DFT results

When ZrCpCl3 adsorbed on Al-terminated D023-ZrAl3(110) is calculated with rev-vdW-DF2, the ΔZPE of adsorption is 0.01 eV, the net Bader charge of the adsorbate is -1.14 e, the work function shift on adsorption at 1 adsorbate per 1.47 nm² is -0.24 eV and the highest-frequency harmonic mode of the adsorbate is 3162 cm^-1.
We ran r2SCAN+rVV10 on the band of the skeletal bend at N bonded to two C and two Ru (mixed with the skeletal bend at Ru bonded to N and 9 Ru; the 3rd highest in wavenumber of 3 such; one mode per cell) at the reacting site before the step NMe2* → MeN=CH2* + H* (earlier: NMe2 is adsorbed alone) on Ru(0001) with no preadsorbed species (in-plane cell area of 1.0 nm²) (remark: not checked against measurements) and found that its surface-normal component of the infrared intensity per cell is 0.2 km/mol.